DFT results

formula, symmetry, case, functional, result
trigonal Zn2SSe, "P3m1, No. 156", +2.25% biaxial strain in the (0001) plane, r2SCAN meta-GGA, atomic volume 21.8 A^3/atom
W3Mo, Pm-3m, -, DFT (PBE), ρ 16.47 g/cc; average nearest-neighbour interatomic distance 2.847 angstrom; a 4.026 angstrom; mean distance d_avg of the 12 nearest atoms from the Mo site 2.847 angstrom